Computed values

## amorphous InGaZnO4, In atom (bonded to 5 O; 3.35 Å from the defect) at interstitial H (charge -1; as a hydroxyl; nearest metals Ga at 2.7 Å, In at 2.8 Å, In at 2.8 Å, Zn at 2.9 Å and In at 2.9 Å)
LAK on r²SCAN geometries results
remark: such values missed their lab check, which had only other elements; a learned potential made the glass; it may ionize in a larger cell; metals trap two of the electrons, and in HSE06 such forms are almost never as stable as charge +1
quadrupole coupling C_Q of ¹¹⁵In: -237 MHz

## gas-phase reaction Co(MeCp)(C4H6) → Co(C4H6) + MeCp, C4H6: butadiene
a collision-limit estimate on ωB97M(2)//PBE0-D3(BJ) results
remark: not checked against measurements; far from the other functionals; a ground state's spin is unsure
log10 of an upper bound on the high-pressure rate constant in s⁻¹ (200 °C): -44.3
log10 of an upper bound on the high-pressure rate constant in s⁻¹ (300 °C): -32.8
log10 of an upper bound on the high-pressure rate constant in s⁻¹ (400 °C): -24.7

## O interstitial in amorphous In-Ga-Zn-O (In:Ga:Zn = 4:1:1), at the position where it settles into a peroxide moiety at charge 0, one O threefold coordinated by In at 2.22, 2.30 and 2.30 Å, the other twofold at 2.16 and 2.17 Å
HSE06 (relaxed in HSE06) results
remark: a learned potential made the glass; not checked against measurements, and a related check on crystals missed; the RPA puts such levels lower in energy; one site in one model; includes a lasting rearrangement of the glass
transition level below conduction band (0/-2): 0.60 eV

## polar orthorhombic (Pca21) ZrO2 with B on 6.25% of the cation sites and compensating vacancies on 1.56% of the O sites, stress-free, one quasi-random Zr30B2O63 cell
r²SCAN+rVV10 results
remark: not checked against measurements
calculated band gap (counting any defect levels): 4.06 eV

## orthorhombic N5Ta3, arsenic dopant on a tantalum site (AsTa), 8f Wyckoff site, 6 N neighbours, mean distance 2.09 Å
HSE06 hybrid DFT results
remark: this charge state isn't settled
distance from the As atom to its nearest neighbour, N (charge -2): 1.88 Å
displacement of the As atom from the lattice site (charge -2): 0.18 Å

## rutile TiO2 with 2 Al_Ti and 1 V_O per 8-f.u. cell, epitaxial (100) film at a biaxial strain of +2%, most stable of the arrangements tested, P1 structure
DD-PBE0 on r²SCAN+rVV10 geometries results
remark: not checked against measurements
calculated band gap: 3.82 eV

## dissociation of BiH⁺ in vacuum into a neutral bismuth atom and a singly charged hydrogen cation
ωB97M-V//ωB97X-D3(BJ) results
remark: not checked against measurements
dissociation energy at 0 K: 7.68 eV

## Cu(100) surface carrying 1.0 adsorbed chlorine atoms per nm², with no termination before adsorption, 1.01 nm² surface cell
r²SCAN+rVV10 results
mean Bader charge (added Cl bonded to 4 Cu): -0.58 e
mean Cl-Cu bond length (added Cl bonded to 4 Cu): 2.454 Å

## gaseous Cr(CO)3, name: tricarbonylchromium
PBE0-D3(BJ)//ωB97X-D3(BJ) results
remark: a ground state's spin is unsure
vertical ionization energy: 6.78 eV
adiabatic ionization energy: 6.19 eV

## dissociation of adsorbed RhCl(CO)2 into adsorbed Rh(CO)2 and Cl on the Al/Rh-terminated RhAl(110) surface
r²SCAN+rVV10//rev-vdW-DF2 results
remark: this method puts whole depositions too far uphill
reaction energy (each species adsorbed separately): -0.78 eV

## interstitial Cu at the Σ5 (310)[001] symmetric tilt grain boundary in diamond-cubic Si, q = +1, areal solute density of 1 per 0.94 nm²
DD-PBE0 results
remark: not checked against measurements; no finite-size charge correction
segregation energy from an interstitial site in bulk Si (negative if bound) (most stable site): -0.38 eV

## rutile GeO2 in P42/mnm, As on O's site
r²SCAN with HSE06 band edges results
remark: an unsure finite-size correction; the host's gap may be too narrow; this method missed its lab check
transition level above valence band (+5/+3): 1.83 eV
transition level below conduction band (+5/+3): 1.92 eV
transition level above valence band (+3/+1): 2.52 eV
transition level below conduction band (+3/+1): 1.23 eV